Simulation summary

* monoclinic SnHfS2Se2 [Cm], uniaxially strained by -1.5% along [001]: r2SCAN+D3(BJ)-ATM energy relative to the unstrained cell 1.684 meV/atom, uniaxial stress, positive in tension -1.455 GPa
* rhombohedral TaLaBa2O6 [R-3]: HSE06+BSE (remark: doubtful) binding energy of the lowest direct exciton 0.668 eV, refractive index at 589 nm with excitons 2.190
* tetragonal Cd5SSe4 [I4/mmm]: hybrid DFT (HSE06) calculated smallest direct gap 1.320 eV
* tetragonal AgCuBeGeSe4 [I-4]: hybrid DFT (HSE06) volume 22 Å³ per atom
* orthorhombic GaSc3N4 [Cmmm]: DFT-PBEsol energy of formation -1.6 eV per atom
* tetragonal AuRu2Ca3 [P4/mmm]: DFT (r2SCAN) calculated band gap 0.0 eV
* hexagonal GaInZn4O7 [P6_3/mmc]: DD-r2SCANH calculated band gap 3.7 eV [observed: GaInZn4O7 (amorphous): optical gap = 2.85 eV (298 K, nominal target composition, film Zn content differs, Tauc plot)]
* tetragonal Sn3Si7 [I-4m2], under 1 GPa pressure: HISS (remark: doubtful) calculated smallest direct gap 0.240 eV
* tetragonal PdBaGeSi2 [I4mm]: rev-vdW-DF2 volume 21 Å³ per atom
* monoclinic Al2GaB2N5 [Cm], sheared by +1.8% between the [001] and [010] axes: DFT-PBEsol (remark: without LO-TO splitting) top optical phonon 993 cm⁻¹
* tetragonal Sr3BaCl4I4 [I4mm]: DFT (r2SCAN) energy of formation -2.4 eV per atom
* tetragonal ZnBe3O4 [I-42m]: DFT-PBEsol volume 8 Å³ per atom
* orthorhombic PbCdGeO4 [Pmc2_1], -0.8% (100) biaxial strain: MACE-MPA-0 (machine-learned potential) (remark: without LO-TO splitting) top optical phonon 457 cm⁻¹
* monoclinic PbZr2GeS6Se2 [Cm], +0.5% (100) biaxial strain: PET-MAD-S 1.6+D3(BJ) (machine-learned potential) lowest optical phonon at the zone centre (negative if imaginary) 31.11 cm⁻¹
* orthorhombic Li2KF3 [Immm], -1.6% (010) biaxial strain: evGW0@PBEsol calculated band gap 11.8 eV
* tetragonal BiVTi2 [P4/mmm]: HSE12s volume 17 Å³ per atom